Simulation summary

low-density amorphous InGaZnO4 (5.53 g/cm³), In atom (neighbours O at 2.03, 2.09, 2.21 and 2.22 Å; nearest metal In at 3.04 Å; 2.26 Å from the defect) at an O vacancy (charge +1; the missing O was bonded to 4 In; nearest metals In at 2.2 Å, In at 2.3 Å, In at 2.5 Å, In at 2.5 Å and Ga at 3.5 Å) / HSE06 on r²SCAN geometries (remark: a learned potential made the glass; this form is never the stable one in HSE06) / l = 0 component of the spin population in the atom's PAW augmentation sphere: 0.058 electrons / p component of the local spin magnetization in the PAW sphere: 0.041 electrons / d component of the site-projected spin magnetisation (PAW sphere): 0.011 electrons
amorphous Ga-Zn oxide (Ga:Zn = 5:1), O atom (neighbours Ga at 1.80 Å (which has 3 O), Ga at 1.82 Å (4 O), Zn at 2.08 Å (5 O); 3.03 Å from the defect) at an O vacancy (charge +1; the missing O was bonded to 2 Ga and 1 Zn; nearest metals Ga at 1.9 Å, Ga at 1.9 Å, Zn at 2.6 Å, Ga at 3.1 Å and Ga at 3.3 Å) / LAK on r²SCAN geometries (remark: a learned potential made the glass; this form is never the stable one in HSE06) / l = 0 component of the spin population in the atom's PAW augmentation sphere: 0.002 electrons / p component of the local spin magnetization in the PAW sphere: 0.064 electrons
amorphous InGaZnO_x (In/Ga/Zn molar ratio 1/2/1), In atom (neighbours O at 2.04, 2.16 and 2.16 Å; nearest metal Ga at 2.88 Å; 1.89 Å from the defect) with the most spin in its sphere at an O vacancy (charge +1; the missing O was bonded to 1 In, 1 Ga and 1 Zn; nearest metals In at 1.9 Å, Zn at 2.0 Å, Ga at 2.6 Å, Ga at 3.7 Å and Ga at 3.9 Å) / LAK on r²SCAN geometries (remark: a learned potential made the glass; this form is never the stable one in HSE06) / l = 0 component of the spin population in the atom's PAW augmentation sphere: 0.190 electrons / p component of the local spin magnetization in the PAW sphere: 0.114 electrons / d component of the site-projected spin magnetisation (PAW sphere): -0.012 electrons
amorphous In-Zn oxide (In:Zn = 1:3), In atom (neighbours O at 2.14, 2.17, 2.17, 2.21 and 2.26 Å; nearest metal Zn at 3.14 Å; 2.0 Å from the defect) with the most spin in its sphere at an O vacancy (charge +1; the missing O was bonded to 2 In and 2 Zn; nearest metals In at 2.0 Å, Zn at 2.4 Å, In at 2.5 Å, Zn at 2.7 Å and Zn at 2.8 Å) / HSE06 on r²SCAN geometries (remark: a learned potential made the glass; it may ionize in a larger cell; this form is never the stable one in HSE06) / l = 0 component of the spin population in the atom's PAW augmentation sphere: 0.077 electrons / p component of the local spin magnetization in the PAW sphere: 0.049 electrons / d component of the site-projected spin magnetisation (PAW sphere): 0.010 electrons